Calculated properties

DFT-PBE gives a neutral vacant iron site in FeTeSe [Pmn21] (supercell size: 24 atoms, reference: pure elements) a formation enthalpy of 1.3 eV.

rSCAN gives the (0001) surface of AlZr3 [P63/mmc] (film 10.0 angstroms in thickness) a workfunction of 4.2 eV.

DFT-PBEsol predicts that a (100) film of In6Al (about 12 Å thick, with Sn for the outermost In) (remark: doubtful) has a N(E) within ~0.2 eV of EF of 0.398 states/eV per atom.

DFT-PBE predicts that ZrAs2 (zirconium diarsenide) [Pnma] has a N(E) within ~0.4 eV of EF of 0.190 states/eV per atom.